LaMgNiGe2 (P4/nmm); r2SCAN meta-GGA; electrons per atom (filled shells, La 5d): 2.3; band centre from the Fermi level (filled shells, La 5d): -2.69 eV; electrons per atom (filled shells, La 4f): 0.2; band centre from the Fermi level (filled shells, La 4f): -1.68 eV; electrons per atom (filled shells, Ni 3d): 8.9; band centre from the Fermi level (filled shells, Ni 3d): -2.07 eV
ordered Cs0.5Rb0.5EuSb (No. 99); r2SCAN+rVV10; electrons per atom (filled shells, Cs 5p): 5.9; band centre from the valence band top (filled shells, Cs 5p): -10.27 eV; electrons per atom (filled shells, Rb 4p): 6.0; band centre from the valence band top (filled shells, Rb 4p): -13.01 eV; electrons per atom (filled shells, Eu 5d): 1.4; electrons per atom (filled shells, Eu 4f): 6.9
BaCaLa2Pt (No. 123); r2SCAN meta-GGA; electrons per atom (filled shells, Pt 5d): 8.9; band centre from the Fermi level (filled shells, Pt 5d): -3.87 eV
Gd6BiO12 (No. 148); r2SCAN meta-GGA; electrons per atom (filled shells, Bi 6p): 1.1; band centre from the Fermi level (filled shells, Bi 6p): -4.10 eV; electrons per atom (filled shells, O 2p): 4.9; band centre from the Fermi level (filled shells, O 2p): -1.93 eV
C12H8Br2N2O2Ru (No. 7); r2SCAN+rVV10; electrons per atom (filled shells, N 2p): 3.4; band centre from the valence band top (filled shells, N 2p): -5.25 eV; electrons per atom (filled shells, H 1s): 0.7; band centre from the valence band top (filled shells, H 1s): -6.23 eV; electrons per atom (filled shells, Ru 4d): 6.8; band centre from the valence band top (filled shells, Ru 4d): -2.72 eV
lanthanum oxyhydride (No. 129); r2SCAN meta-GGA; electrons per atom (filled shells, H 1s): 1.2; band centre from the valence band top (filled shells, H 1s): -1.38 eV
Pb(NH3)2Br2 (No. 12); r2SCAN+rVV10; electrons per atom (filled shells, H 1s): 0.5; band centre from the valence band top (filled shells, H 1s): -6.61 eV; electrons per atom (filled shells, Br 4p): 5.5; band centre from the valence band top (filled shells, Br 4p): -1.60 eV
CsCaBiO3 (No. 11); r2SCAN+rVV10; electrons per atom (filled shells, Cs 5p): 5.9; band centre from the valence band top (filled shells, Cs 5p): -8.07 eV; electrons per atom (filled shells, Bi 6s): 1.5; band centre from the valence band top (filled shells, Bi 6s): -8.57 eV; electrons per atom (filled shells, Bi 6p): 1.6; band centre from the valence band top (filled shells, Bi 6p): -3.20 eV